Calculated properties

Q: What does r²SCAN give for the (11-20) surface plane of Pt3Cu (R-3m) (d_slab = 4.1 Å)?
A: The mean distance to the nearest neighbour is 2.575 Å, the distance between the film's outermost nuclei is 2.619 Å and the shortest distance between two atoms is 2.459 Å.